First-principles data

Within transition-state theory on optB88-vdW//r²SCAN+rVV10, bis(ethylcyclopentadienyl)ruthenium adsorbed on a full inhibitor layer of pyridine (bound by pyridine → C5H4N* + ½ H2; 4.5 per nm²), less one molecule per cell, on bare (100) face of TiN (1.78 nm² supercell, gas pressure 10 Pa) (remark: not checked against measurements; its electronic state is in doubt; with estimated vibrations) is found to have a log10 of the equilibrium fractional coverage by the intact molecule, ignoring reactions (250 °C) of -7.3.

Tetrakis(ethylmethylamido)hafnium adsorbed on a full inhibitor layer of butylphosphonic acid (bound by BuPO3H2 → PC4H10O3* + ½ H2; 5.4 per nm²) on bare Cu(111) (1.48 nm² cell, gas at 10 Pa) was studied in transition-state theory on rev-vdW-DF2//r²SCAN+rVV10 (remark: not checked against measurements; with estimated vibrations), where its log10 of the equilibrium fractional coverage by the intact molecule, ignoring reactions (250 °C) equals -12.4.

Within transition-state theory on HSE06-D3(BJ)//r²SCAN+rVV10, benzotriazole adsorbed on amorphous HfO2 surface with an OH density of 6.7 nm⁻² (1.19 nm² supercell, gas pressure 10 Pa) (remark: not checked against measurements; one patch of a glass that a learned potential made) is found to have a log10 of the equilibrium fractional coverage by the intact molecule, ignoring reactions (250 °C) of 0.0.

Within transition-state theory on r²SCAN+rVV10, butanoic acid adsorbed on methyl-terminated amorphous SiO2 with residual OH (2.8 Si-CH3 and 1.4 OH per nm²), a model of SiOCH (1.45 nm² supercell, gas pressure 10 Pa) (remark: not checked against measurements; one patch of a glass that a learned potential made; the slab may have a lower form) is found to have a log10 of the equilibrium fractional coverage by the intact molecule, ignoring reactions (250 °C) of -5.2.